the reaction cyclo[C(CH2CH3)CHCH(O)CHCH]* + O* → cyclo[C(CHCH3)CHCH(O)CHCH]* + OH* on Ru(10-11) by optB88-vdW//rev-vdW-DF2 (remark: not checked against measurements) -> ΔE$_{rxn}$ (species adsorbed separately) 0.08 eV
the reaction cyclo[CH2CH2CH2CH2CH]* → cyclo[CH2CH2CH2CHCH]* + H* on Ir(111) by r2SCAN+rVV10//rev-vdW-DF2 (remark: not checked against measurements) -> ΔE$_{rxn}$ (species adsorbed separately) -0.51 eV
Al(CH$_{3}$)$_{2}$Br* → Al(CH$_{3}$)$_{2}$* + Br* on Mo(321) by rev-vdW-DF2 (remark: this method puts whole depositions too far uphill) -> ΔE$_{rxn}$ (species adsorbed separately) -0.66 eV
the reaction CH3N(CH2)CH2* → CH3N(CH)CH2* + H* on Al/Ir-terminated IrAl(110) by r2SCAN+rVV10//rev-vdW-DF2 (remark: not checked against measurements) -> ΔE$_{rxn}$ (species adsorbed separately) -0.27 eV
AlH$_{2}$I* → AlH$_{2}$* + I* on the Al-terminated Al$_{3}$Ti(110) surface by r2SCAN+rVV10//rev-vdW-DF2 (remark: this method puts whole depositions too far uphill) -> ΔE$_{rxn}$ (species adsorbed separately) 0.21 eV
a-Al$_{2}$O$_{3}$ with a surface OH coverage of 7.2 per nm², reaction [C4H9O3P]H* + HfCl4 → [C4H9O3P]HfCl3* + HCl at a full inhibitor layer of butylphosphonic acid (bound by BuPO3H2 + OH* → PC4H10O3* + H2O; 5.4 per nm²), less one molecule per cell,, 1.11 nm² cell by HSE06-D3(BJ)//r2SCAN+rVV10 (remark: not checked against measurements; a chelated product may be lower; one patch of a glass that a learned potential made; the reference layer relaxed to a lower form; the slab has a lower form) -> energy change of reaction from isolated reactants to adsorbed products -0.31 eV, net reaction energy with reactants and products at infinite separation -0.25 eV
dissociation of adsorbed CH$_{3}$N(CH$_{2}$)CH$_{3}$ into adsorbed CH$_{3}$N(CH$_{2}$)CH$_{2}$ and H on the Al/Rh-terminated RhAl(110) surface by RPBE//rev-vdW-DF2 (remark: not checked against measurements) -> ΔE$_{rxn}$ (species adsorbed separately) 0.12 eV
clean TiN (100) facet, reaction BuSH → SBu* + H* (by S-H scission, with the H going to the surface's N; BuSH = butanethiol), 1.16 nm² cell by r2SCAN+rVV10 (remark: not checked against measurements) -> energy change of reaction from isolated reactants to adsorbed products -1.10 eV
amorphous Si3N4 with 4.3 NH2 and 4.3 NH per nm², reaction [C5H7O2]* + Ru(cymene)(chd) → [C5H7O2]Ru(cymene)* + chd (Ru(cymene)(chd) = (1,3-cyclohexadiene)(p-cymene)ruthenium) at a full inhibitor layer of acetylacetone (enol) (bound by Hacac + NH2* → C5H7O2* + NH3; 3.4 per nm²), 1.16 nm² cell by optB88-vdW//r2SCAN+rVV10 (remark: not checked against measurements; its edge-sharing tetrahedra may be unusually reactive; one patch of a glass that a learned potential made; the slab has a lower form) -> net reaction energy with reactants and products at infinite separation 1.93 eV
amorphous SiO2 with 4.1 OH per nm², carrying the product of O-H* + RuCp2 → O-Ru(C5H5)* + CpH, reaction Ru(C5H5)* + H2 → RuH* + CpH, 1.45 nm² cell by ωB97M-V//r2SCAN+rVV10 (remark: not checked against measurements; one patch of a glass that a learned potential made; the precursor's own reaction is doubtful; the slab has a lower form) -> energy change of reaction from isolated reactants to adsorbed products 0.23 eV, net reaction energy with reactants and products at infinite separation 3.74 eV, annealed-surface reaction energy, separated reactants to separated products 2.49 eV, ΔE$_{des}$ (gaseous product) 3.51 eV
CHCO* → CHC* + O* on Co(0001) by r2SCAN+rVV10//rev-vdW-DF2 (remark: not checked against measurements) -> ΔE$_{rxn}$ (species adsorbed separately) -0.45 eV
the reaction SiH4* → SiH3* + H* on Si-terminated C54-TiSi2(111) precovered with 4.4 CH3CH(CH3)O per nm², 1.36 nm² cell by optB88-vdW//rev-vdW-DF2 (remark: not checked against measurements; the surface itself rearranges; the layer rearranges into a lower form than its reference; an adsorbed state may be short-lived; it may split as it lands; the layer has a lower arrangement that the search missed; the search may have missed a lower arrangement of the layer) -> ΔE$_{rxn}$ (species adsorbed separately) 0.19 eV
unpassivated Si(100) p(2×2) surface with buckled dimers, reaction MoO2Cl2 → MoO2Cl* + Cl* (dissociative adsorption), 1.18 nm² cell by rev-vdW-DF2//r2SCAN+rVV10 (remark: not checked against measurements) -> energy of reaction, from isolated reactants to product -3.11 eV
decomposition of adsorbed CH$_{3}$NH$_{2}$ to adsorbed CH$_{3}$ and adsorbed NH$_{2}$ on the Cu(111) surface by RPBE//rev-vdW-DF2 (remark: not checked against measurements) -> ΔE$_{rxn}$ (species adsorbed separately) 0.94 eV
formation of MoCl$_{4}$* and HCl* from MoCl$_{5}$* and H* on Si-terminated MoSi$_{2}$(10-11) (hexagonal phase) by optB88-vdW//rev-vdW-DF2 (remark: this method puts whole depositions too far uphill; the surface itself rearranges) -> ΔE$_{rxn}$ (species adsorbed separately) 0.93 eV
non-crystalline SiCN hydrogenated to 39 at.% H (cell formula Si$_{36}$N$_{22}$C$_{28}$H$_{54}$), reaction Si-N + HF → Si-F + H-N of one molecule with one Si-N bond, at one 1.77 Å bond picked as typical, with the attacked Si bonded to 1 N and 3 C, and the leaving N to 3 Si at angles of 113° and 119° to the bond by rev-vdW-DF2 on r2SCAN+rVV10 geometries (remark: the same calculation in r2SCAN+rVV10 missed its lab check on reaction energies; the glass is a bond-switching model) -> ΔE$_{rxn}$ (vs. free molecule + empty glass, negative = favourable) 0.04 eV